compound  symmetry  theory  self-trapped hole (STH) stabilization energy obtained by solving the polaron equations [eV]
SrHfO3  Pnma  GGA-PBEsol  0.58